- triclinic NbSeSI2 [P-1, No. 2], two-dimensional crystal, 1L nanosheet: r2SCAN+rVV10 calculated band gap 1.70 eV
- monoclinic Zn3CdMgTe5(010) surface [Cm, No. 8], 4.4 Å thick film: HISS+SOC calculated band gap 3.36 eV